DFT results

Crystal & System & Method & Remark & Harmonic vibrational frequency [1/cm] \\
\hline
OH-terminated amorphous SiO$_{2}$ (4.1 OH nm⁻²) & band of the bend of OH bonded to Si (mixed with the motion of the slab's own bonds; the higher in wavenumber of 2 such; one mode per cell) at the reacting site before the step O-H* + SiMe3Cl → O-SiMe2Cl* + CH4, simulation cell of 1.5 nm² & GGA-PBEsol & such values missed their lab check in r2SCAN+rVV10; one small patch, and a learned potential made the glass; less sure, as it couples to atoms that were held & 852 \\